DFT results

When the Zr<sub>2</sub>Ni<sub>5</sub>Rh(100) surface (space group Amm2) is calculated with r2SCAN, the E<sub>surf</sub> is 2.2 J m-2.
We ran r2SCAN+rVV10 on the (10-17) surface of TlInSe2 (space group R-3m) and found that its E<sub>surf</sub> is 0.4 J m-2.
When the Si<sub>2</sub>BC<sub>2</sub>P(100) surface (space group Cmc2<sub>1</sub>) is calculated with r2SCAN, the E<sub>surf</sub> is 2.4 J m-2.
When the (0001) surface of Na8HfO6 (space group R-3) is calculated with r2SCAN, the E<sub>surf</sub> is 0.4 J m-2.
We ran r2SCAN on the Be<sub>2</sub>WMoN<sub>4</sub>(111) surface (space group Pmn2<sub>1</sub>) (remark: may be polar) and found that its E<sub>surf</sub> is 2.7 J m-2.
We ran r2SCAN on the CuAl(110) surface (space group Pm-3m) and found that its E<sub>surf</sub> is 0.8 J m-2.
When the (01-11) surface of PrPa2O6 (space group P-3m1) is calculated with r2SCAN, the E<sub>surf</sub> is 0.9 J m-2.
When the (102) surface plane of K<sub>2</sub>(NO<sub>2</sub>)(NO<sub>3</sub>) (space group Pmc2<sub>1</sub>) is calculated with r2SCAN, the E<sub>surf</sub> is 0.2 J m-2.
We ran r2SCAN on the Ta<sub>8</sub>CuAu<sub>3</sub>(113) surface (space group P4/mmm) and found that its E<sub>surf</sub> is 2.2 J m-2.
We ran r2SCAN+U on the La<sub>3</sub>CuO<sub>6</sub>(012) surface (space group P2/m) and found that its E<sub>surf</sub> is 1.0 J m-2.
We ran r2SCAN+rVV10 on the Bi<sub>3</sub>ScS<sub>6</sub>(10-11) surface (space group R-3) and found that its E<sub>surf</sub> is 0.5 J m-2.
We ran r2SCAN+rVV10 on the (001) surface of CsWMoO6F (space group P1) and found that its E<sub>surf</sub> is 0.2 J m-2.
We ran r2SCAN on the (110) surface of In5Ga3N8 (space group P-4) and found that its E<sub>surf</sub> is 1.6 J m-2.
We ran r2SCAN on the Mg<sub>3</sub>B<sub>2</sub>N<sub>4</sub>(102) surface (space group Ccce) and found that its E<sub>surf</sub> is 0.9 J m-2.
When the Ca<sub>4</sub>GeSi<sub>3</sub>(001) surface (space group Pmm2) is calculated with r2SCAN, the E<sub>surf</sub> is 0.5 J m-2.
When the Th<sub>2</sub>PaP<sub>4</sub>(103) surface (space group I-42d) is calculated with r2SCAN, the E<sub>surf</sub> is 1.3 J m-2.